First-principles data

LaY₃O₆ (#206)
functional: HSE06
net magnetic moment: 0.00 μB per atom

K₄BaTa₆Si₄O₂₆ (#38), Sb_Ta
functional: r2SCAN, against HSE06's band edges
defect's donor level, below the conduction-band bottom: 3.58 eV
defect's acceptor level, above the valence-band top: 4.20 eV
defect's deepest level, from the nearer band edge: 0.95 eV

Cr₅Ga (#164), (0001) surface plane, slab: large
functional: r²SCAN
adsorption energy of H by r2SCAN: -0.23 eV
adsorption energy of OH by r2SCAN: -1.294 eV
adsorption energy of H less that of OH by r2SCAN: 1.07 eV

Cs₂Hg₃Se₄ (#72), Vac_Se⁰, Se-rich regime
functional: r2SCAN+rVV10
formation energy: 1.42 eV

Zr₃Ti₂Si₃ (#193), wavelength: 633, thickness: 10
functional: r2SCAN, from the optical spectrum
plasma energy of the free electrons: 2.27 eV

chalcopyrite MgSnAs₂, gap: G0W0, wavelength: 589, thickness: 500
functional: r2SCAN+rVV10 with independent particles and G0W0's gap
spread of the onset of absorption between polarisations: 0.10 eV
absorption coefficient at 589 nm: 5.36 per μm
limiting solar efficiency of a film 500 nm thick: 28.7 %
electronic permittivity by independent particles: 9.17

YHf₃N₄ (#194)
functional: r²SCAN
bulk modulus: 242 GPa

AgIn₂PSe₂ (#119)
functional: the study of doping limits (r2SCAN+rVV10, against HSE06's band edges)
n-type doping limit below the conduction-band bottom: -0.11 eV
p-type doping limit above the valence-band top: 0.44 eV

D019 Mn₃Ge
functional: r²SCAN
formation energy: -0.12 eV per atom

SrSbF5 (Pbcm)
functional: HSE06
calculated least direct gap: 6.33 eV

Nb6InAl (Pm-3)
functional: r²SCAN
volume: 18.0 Å³ per atom

ZrSnF₆ (#13), (010) surface plane
functional: r2SCAN+rVV10
semilocal electron affinity: 2.06 eV
semilocal ionisation energy: 6.33 eV

ZnGeTeO6 (P312), (0001) surface, another cut
functional: r²SCAN
remark: may be polar
surface energy: 1.84 J/m²

Pd₁₆ZnSi₁₅ (#8), dilute-limit Zn incorporation
functional: r²SCAN
heat of solution of the dopant: -0.39 eV
heat of solution of the dopant at saturation: -0.22 eV
change of volume by one atom of the dopant: -0.1 Å³
binding energy of the dopant with a vacancy: -0.22 eV

In₃AsP₂ (#9)
functional: HSE06
calculated band gap: 1.07 eV

Y₃Ir₂In₃ (#189)
functional: r²SCAN
density: 9.03 g/cm³
energy above competing phases: 48 meV/atom
cohesive energy: 4.96 eV/atom
states at Fermi level: 0.54 per eV per atom

Sb₃AsTe₆ (#160), (0001) surface plane
functional: r2SCAN+rVV10
surface energy: 0.17 J/m²

MnOCl (#11)
functional: r2SCAN+rVV10
formation energy: -1.82 eV per atom

PbMgO₃ (#161)
functional: r²SCAN
static dielectric constant: 14.2

Sm₂MnRhO₆ (#14)
functional: HSE06
density: 7.92 g/cm³
energy above competing phases: 16 meV/atom

PdZr23N12 (Pmm2), no spin
functional: r²SCAN
formation energy: -1.31 eV per atom

ScMn6GaSn5 (P-6m2)
functional: r²SCAN
remark: the magnetic order is undecided
net magnetic moment: 0.00 μB per atom

Ba7W4O19 (C2/m)
functional: DD-r2SCANH with spin-orbit coupling
calculated band gap: 5.08 eV

α-GeSe (Pnma)
functional: DD-r2SCANH with spin-orbit coupling
excess of the least direct gap over the band gap by DD-r2SCANH: 0.00 eV

CuInGeS₄ (#82)
functional: r2SCAN+rVV10
bulk modulus: 46 GPa

tetragonal BaO2 (I4/mmm), Cs on Ba's site
functional: the study of a defect (r2SCAN, along one configuration coordinate)
width of the defect's emission band at half its height, at 300 K: 0.80 eV
defect's Huang-Rhys factor: 13.8

Ga₃AlN₄ (#6), Vac_N⁰, N-rich regime
functional: r²SCAN
formation energy: 4.38 eV

Bi₄Se₃S₃ (#26)
functional: r2SCAN+D4
density: 7.24 g/cm³
energy above competing phases: 12 meV/atom

Sc3Ir2In3 (P-62m)
functional: r²SCAN
bulk modulus: 110 GPa

Co₄Ga₃Ge (#166), (112̄0) surface plane
functional: PET-MAD, on structures that it relaxed and DFT didn't
remark: on (11−20), next to Co
barrier to splitting gaseous CH4 by a learned potential, which relaxed the structures: 1.02 eV
barrier to splitting adsorbed CH4 by a learned potential, which relaxed the structures: 1.14 eV
transition-state energy for splitting CH4 by a learned potential, which relaxed the structures: 1.02 eV
energy of CH4's fragments side by side by a learned potential, which relaxed the structures: 0.66 eV

CuCdAuSiSe2S2 (P21)
functional: HSE06
calculated least direct gap: 2.41 eV

K2TeO3 (P-3)
functional: r²SCAN
net magnetic moment: 0.00 μB per atom